compound & space group & case & experiment & theory & remark & result \\
\hline
CoRuSi2 & P4mm & at 12 GPa & - & r²SCAN & - & electronic DOS in a window of about ±0.2 eV centered on the Fermi energy 0.501 states/eV per atom; avg. Fermi velocity v$_F$ 3.216 10⁵ m/s \\
KLiS$_2$ & P3m1 & - & - & GGA-PBE & - & m$_e$* 0.51 mₑ \\
Sc$_2$PCl & Fmmm & under an applied pressure of 3 GPa & - & r²SCAN & - & unit-cell parameter a 6.940 angstrom; lattice parameter b 7.456 angstrom; unit-cell parameter c 12.02 angstrom; crystal density 3.340 g/cm³; mean nearest-neighbor separation 2.592 angstrom; minimum distance from Cl to its nearest neighbors 2.528 angstrom \\
ruthenium(VIII) oxide & C2/c & - & - & HSE06@PBE & - & theoretical direct band gap 3.773 eV \\
K$_3$TaO$_8$ & I-42m & - & - & r²SCAN & - & ΔH$_f$ -1.6 eV atom⁻¹ \\
iron(III) oxide & R-3c & biaxially strained by -3% in the (0001) plane, cell otherwise fixed & - & rigid-ion Morse (force field) & - & strain energy E$_s$ 31.09 meV atom⁻¹; average in-plane stress (tensile positive) -18.61 GPa \\
In$_2$Ga & Cmmm & - & - & DFT-LDA & - & ΔH$_f$ 0.1 eV atom⁻¹ \\
cubic diamond (carbon) & - & - & Poisson's ratio = 0.07 (diamond, CVD), Knoop hardness = 96 GPa (diamond, single crystal, maximum over indenter orientations and crystal faces), longitudinal speed of sound = 18000 m/s (diamond, average value), transverse speed of sound = 12.3 km/s (diamond, derived from measured elastic constants), Debye temperature = 1860 K (diamond, approximate value) & DFT-LDA & - & ν$_H$ 0.082; empirical Vickers hardness estimate 82.61 GPa; longitudinal wave velocity of the polycrystalline aggregate 18.18 km s⁻¹; isotropic aggregate V$_S$ 12.27 km s⁻¹; θ$_D$ from the mean sound velocity 2260 K \\
D022 VPt3 & I4/mmm & - & VPt3 (phase not stated): ordered moment = 1 μB (for V, 1.7 K, atomically ordered) & PW91 & not the ground state & electronic DOS in a window of about ±0.2 eV centered on the Fermi energy 0.922 states/eV per atom; avg. Fermi velocity v$_F$ 3.032 10⁵ m/s; spin polarization around the Fermi energy 33.90 %; maximum atom-resolved spin moment 0.715 Bohr magnetons \\
monoclinic indium germanate & - & +1% axial strain in the [001] direction & - & GGA-PBEsol & without LO-TO splitting & top zone-centre optical mode 975 cm⁻¹ \\
Ga$_2$AlP$_3$ & I-4m2 & - & - & DFT-LDA & - & theoretical energy gap 1.5 eV \\
SnSi$_5$ & P31m & - & - & HSE03 & - & theoretical direct band gap 0.879 eV \\
SrPbZr$_2$O$_6$ & I-42m & -3% isotropic strain within the (001) plane & - & HSE03 & - & theoretical energy gap 4.3 eV \\
InGaAsP & Cm & -1% isotropic strain within the (010) plane & - & SCAN & - & m$_e$* 0.06 mₑ \\
CaAl$_2$HfO$_6$ & R32 & under an applied pressure of 5 GPa & - & GGA-PBE & - & average volume per atom 10 Å^3/atom \\
Ga & Cmce & -1% uniaxial strain along [010] & - & GGA-PBEsol & - & electronic DOS in a window of about ±0.2 eV centered on the Fermi energy 0.228 states/eV per atom; avg. Fermi velocity v$_F$ 7.839 10⁵ m/s; strain energy E$_s$ 0.677 meV atom⁻¹; uniaxial stress (tension positive) -1.031 GPa \\
Li$_7$TaSe$_6$ & R3 & - & - & GGA-PBE & - & theoretical energy gap 0.8 eV \\
LuGa$_2$AlSe$_6$ & R3 & - & - & GGA-PBE & - & crystal density 5.769 g/cm³; mean nearest-neighbor separation 2.567 angstrom; unit-cell parameter a 6.697 angstrom; unit-cell parameter c 18.12 angstrom; average first-shell bond length around the Se site 2.663 angstrom \\
Ta$_3$NbFe$_2$C & Fd-3m & - & - & GGA-PBE & - & average volume per atom 14 Å^3/atom \\
manganese(II) sulfide & I-4m2 & biaxially strained by +2% in the (001) plane, cell otherwise fixed & - & HSE & - & theoretical energy gap 3.5 eV \\
W2MoS6 & - & sheet & - & HSE & - & E$_{vac}$ − E$_{VBM}$ 6.2 eV \\
ZrTa2W2Cr & C2/m & - & - & PET-OMat-S (machine-learned potential) & without LO-TO splitting & top zone-centre optical mode 365 cm⁻¹ \\
AuCu & P4/mmm & in the unit cell of NiCu & - & r²SCAN & - & electronic DOS in a window of about ±0.2 eV centered on the Fermi energy 0.194 states/eV per atom; avg. Fermi velocity v$_F$ 12.99 10⁵ m/s \\
Sn3GeTe4 & R3m & - & - & revPBE & doubtful: the gap is so narrow that the bands may be crossed or inverted & theoretical direct band gap 0.103 eV \\